Calculated properties

| Formula | Symmetry | System | Theory | Remark | Result |
|---|---|---|---|---|---|
| bond scission in CH3NH* to give CH3* and NH* on NiSi(010) with a mixed Ni–Si termination (axis convention b < a < c) | - | - | r2SCAN+rVV10//rev-vdW-DF2 | not checked against measurements | reaction energy (each species adsorbed separately) -1.04 eV |
| gas-phase dissociation Si(SiMe3)Cl3 → SiCl3 + SiMe3 | - | - | B2GP-PLYP-D3(BJ)//ωB97X-D3(BJ) | not checked against measurements | bond dissociation energy at 0 K 3.57 eV |
| phosphosilicate glass (PSG) with P:Si = 1:8 (Si32P4O74 model) | - | one Ar atom, one amorphous cell, at its Si8P2O10 ring bottleneck, nearest atom 2.11 Å from the center in the gas-free matrix, minimum penetrant–matrix distance Ar–O 2.81 Å | PBE0-D3(BJ) on r2SCAN+rVV10 geometries | not checked against measurements; the glass is a bond-switching model | barrier to permeation (highest point of the easiest path through the glass, relative to the free gas) 1.03 eV; barrier to diffusion (highest point of the easiest path through the glass, relative to the lowest site) 1.21 eV |
| vacant O site with nitrogen introduced, located close to where amorphous Al2O3 meets the (001) face of bixbyite In2O3 | - | a-Al2O3 side of interface 1, d = 5.2 Å | r2SCAN meta-GGA | one site in one model; includes a wider rearrangement of the stack; the same calculation in HSE06 missed its lab check | transition level above valence band of bixbyite In2O3 (+3/+2) 1.43 eV; transition level above valence band of bixbyite In2O3 (+2/0) 1.66 eV |
| amorphous InGaZnO4 of low density (4.75 g/cm³) | - | O atom (bonded to 1 In, 1 Ga and 1 Zn; to 2 In and 1 Zn without the defect; 3.87 Å from the defect) at interstitial H (charge -1; as a hydroxyl; nearest metals Ga at 2.5 Å, Zn at 2.5 Å, Ga at 2.9 Å, Zn at 2.9 Å and Zn at 3.2 Å) | LAK on r2SCAN geometries | such values missed their lab check; a learned potential made the glass; metals trap two of the electrons, and in HSE06 such forms are almost never as stable as charge +1; includes a lasting rearrangement of the glass | quadrupole coupling C_Q of ¹⁷O 4.72 MHz |
| α-quartz SiO2 | P3221 | interstitial Fe, charge +1, spin 3/2, about C2 symmetry, nucleus: Si with 4 O at 1.59 to 1.64 Å, 2.73 Å from the atom with the most spin | PBEsol on HSE06 geometries | - | net spin on the atom (in its Voronoi cell) -0.001 electrons |
| decomposition of surface-bound SiCl3OH to SiCl2OH* and Cl* on Ru/Si-terminated CsCl-type RuSi (110) | - | - | optB88-vdW//rev-vdW-DF2 | not checked against measurements | reaction energy (each species adsorbed separately) -0.78 eV |
| the reaction RuO(cymene)* → Ru(cymene)* + O* on Ru(10-15) | - | cymene: p-cymene | harmonic transition-state theory on optB88-vdW//rev-vdW-DF2 | the same calculation in rev-vdW-DF2 missed its lab check on barriers; a bond is so stretched that an adsorbate may be little more than its pieces; the barrier may be far too high, as the path may not begin at the reactant's lowest pose | log10 of the forward rate constant in s⁻¹ (200 °C) 8.3; log10 of the forward rate constant in s⁻¹ (300 °C) 9.1; log10 of the forward rate constant in s⁻¹ (400 °C) 9.7 |
| O-bound Ru(CO)3(TMM·H) complex from the reaction of Ru(TMM)(CO)3 (TMM = trimethylenemethane) with surface O-H on amorphous Al2O3 having 7.2 OH per nm² | - | reaction Ru(CO)3(tmm·H)* + H2 → Ru(CO)2(tmm·H)(H2)* + CO, simulation cell cross-section 1.11 nm² | HSE06-D3(BJ)//r2SCAN+rVV10 | not checked against measurements; a higher saddle may lie on the way; a lower path may exist; one patch of a glass that a learned potential made; the ligand could probably leave far faster unaided; the precursor's own reaction is doubtful; the saddle covers only part of the step; the saddle may be that of another motion; the slab has a lower form | activation barrier (from the adsorbed state) 1.39 eV; transition-state energy (relative to the separated reactants) 1.25 eV |
| amorphous Si2N2O | - | reaction Si-N + HF → Si-F + H-N of one molecule with one Si-N bond, lowest found in a search over such bonds | r2SCAN on r2SCAN+rVV10 geometries | barely checked against measurements; a learned potential made the glass; probably about 0.2 eV too low, to judge by coupled cluster on molecules; the molecule may have easier ways to react; the attacked bond doesn't fully break | transition-state energy (relative to the free gas and the empty glass) 0.14 eV |
| the gas-phase reaction Ni(CO)3(OH2) → Ni(CO)2(OH2) + CO | - | - | ωB97M-V//PBE0-D3(BJ) | this method missed its lab check | bond dissociation enthalpy at 298 K 93.0 kJ/mol; Gibbs energy of reaction at 298 K and 1 bar 51 kJ/mol; Gibbs energy of reaction at 500 K and 1 bar 21 kJ/mol; Gibbs energy of reaction at 700 K and 1 bar -10 kJ/mol |
| one added water molecule (whole or as two hydroxyls) in amorphous In-Ga oxide (In:Ga = 3:1) | - | at a site beside a void where it rests at charge 0 as two hydroxyls, with O bonded to Ga at 1.95 Å, In at 2.14 Å, In at 2.30 Å, and O bonded to Ga at 1.88 Å, In at 2.24 Å, Fermi level at the conduction band minimum, against water vapour | HSE06 (relaxed in HSE06) | a learned potential made the glass; not checked against measurements, and a related check on crystals missed; without dispersion; one site in one model; includes a lasting rearrangement of the glass | formation energy (charge 0) -0.89 eV |
| mercury–bismuth neutral-atom pair in isolation | - | energy: CM frame, scattering: classical, potential: repulsive part, state: lowest found | scalar-relativistic CCSD(T) | not checked against measurements | momentum-transfer cross section (at 100 eV) 6.33 Å²; momentum-transfer cross section (at 300 eV) 4.26 Å² |
| amorphous In2O3 | - | O atom (bonded to 4 In; 3.77 Å from the defect) at interstitial H (charge +1; as a hydroxyl; nearest metals In at 2.6 Å, In at 2.6 Å, In at 2.8 Å, In at 2.8 Å and In at 3.5 Å) | r2SCAN meta-GGA | not checked against measurements; a learned potential made the glass; without the cell's charged background, about 0.2 eV higher per unit of positive charge; with the core hole its sign may differ | initial-state O 1s binding-energy shift (relative to its element's mean in the defect-free film) 0.41 eV; initial-state O 1s binding-energy shift (relative to the same atom without the defect) 0.06 eV |
| H/Si(001)-(2×1), H-covered everywhere but the reaction site | - | reaction SiHCl3(g) → SiCl3* + H* (dissociative adsorption) at neighbouring atoms of two dimers in one row (bare Si and bare Si), periodic surface cell, 2.36 nm² | r2SCAN+rVV10 | - | zero-point correction to the activation barrier (from the adsorbed state) -0.05 eV; zero-point correction to the transition-state energy (relative to the separated reactants) -0.05 eV; zero-point correction to the adsorption energy before reaction 0.00 eV; zero-point correction to the reaction energy (from the separated reactants to the product) 0.02 eV |
| monoclinic Ga2O3 | - | (V_Ga–Ge_Ga) defect complex, charge 0, spin 1, on the Ga site with 4 O at a mean 1.84 Å and the Ga site with 4 O at a mean 1.84 Å, about C2h symmetry, nucleus: Ga with 4 O at 1.83 to 1.86 Å, 4.28 Å from the atom with the most spin, mean of 2 alike | PBEsol on HSE06 geometries | - | quadrupole coupling eQVzz/h of ⁶⁹Ga 14.7 MHz; net spin on the atom (in its Voronoi cell) 0.000 electrons |